According to PBEsol+DMFT, rhombohedral Sc2MnMoO6 (R3, #146) has a maximum PM-phase persistent d-shell moment of 4.770 μ_B and a largest instantaneous d-shell magnetic moment of 4.795 μ_B.
According to DFT (LDA), orthorhombic CoCu4Al7 (Cmm2, #35) has an electronic DOS in a window of about ±0.4 eV centered on the Fermi energy of 0.403 states/eV per atom.
According to AM05, ScAuAl (P-62c) (+0.8% biaxial strain in the (10-10) plane) has an electronic DOS in a window of about ±0.4 eV centered on the Fermi energy of 0.473 states/eV per atom.
According to DFT (LDA), TiPtTe4 (P2/m) (at 2 GPa) has an electronic DOS in a window of about ±0.2 eV centered on the Fermi energy of 0.645 states/eV per atom.
At the DFT-r2SCAN level, LuSF (R-3m) (+3.38% shear strain between [0001] and [11-20]) shows a minimum optical phonon frequency ω_min at the Γ point (imaginary modes negative) of 43.50 cm⁻¹, a relative permittivity εr (electronic contribution, averaged over directions) of 4.601 and a directionally averaged long-wavelength refractive index of 2.145.
According to DFT-PBEsol, α-tungsten(VI) oxide (P4/ncc, #130) ([001] axis strained uniaxially by +0.75%) (remark: doubtful) has a power reflection coefficient at 589 nm of 28.81 % and a k (589 nm) of 0.791.
According to SG4, orthorhombic Ti3V3MoCo (Fmmm, #69) has an electronic DOS in a window of about ±0.4 eV centered on the Fermi energy of 1.255 states/eV per atom.
According to HSEsol, monoclinic MgHgSe2 (Cm, #8) (remark: doubtful: it includes the strain energy of another functional's geometry) has a configurational energy (Cm ordering taken as zero) of 1.600 meV/atom.
At the N12 level, cubic ZrTiCo2 (Fm-3m, #225) shows an elastic constant C12 of 125.9 GPa, an elastic constant C44 of 30.46 GPa, a max. atomic spin moment ms of 0.647 μ_B, an isotropic Poisson ratio (VRH) of 0.400, a speed of sound (longitudinal, polycrystalline) of 5.049 km/s and a shear sound speed (polycrystalline) of 2.063 km/s.
At the SevenNet-l3i5 (machine-learned potential) level, tetragonal Ca5Pt2Sn (I4/mcm, #140) (lattice fixed to that of Sr5Pt2Sn) shows an isotropic shear modulus μ (Hill approximation) of 8.05 GPa, a Young's modulus E in the Hill approximation of 20.40 GPa, an elastic constant C11 of 27.74 GPa, an elastic constant C12 of 14.64 GPa, an elastic constant C13 of 7.45 GPa and an elastic constant C33 of 20.50 GPa.
At the SevenNet-l3i5 (machine-learned potential) level, hexagonal La3Pt2CuIn3 (P-62m, #189) (+4.5% shear, axes [0001] and [1-100]) shows an E_strain of 3.448 meV/atom and a shear stress of 1.024 GPa.
According to r2SCAN+D3(BJ), trigonal Al6Te2Se3S (P3m1, #156) ((0001) plane strained biaxially by -1%) has a volume of 25.9 Å3/atom.